Computed values

- atomic N adsorbed on fluorinated wurtzite ZnO(10-10), with 11.9 F per nm², coverage of 0.75 nm⁻²: r²SCAN+rVV10 (remark: the surface is metastable, as it has a lower form; a bond of the surface opens) shortest bond from adsorbate N to surface Zn 1.99 Å, shortest bond from adsorbate N to surface O 1.36 Å